First-principles data

formula; case; functional; remark; log₁₀ of the reaction probability per gas-surface collision at 300 °C, without blocking by the layer
the reaction HI* → H* + I* on Ru(0001) precovered with 6.9 CH3 per nm²; 1.02 nm² cell; harmonic transition-state theory on rev-vdW-DF2; "this method missed its lab check on clean surfaces' barriers; the saddle has no imaginary mode on a rigid slab; any barrier to entering the layer is left out; the saddle is mainly another motion than the bond's breaking"; -3.5